| compound | space group | method | atomic volume [Å³ per atom] |
|---|---|---|---|
| tetragonal Sn2CuAg | P4/mmm | WC | 19.7 |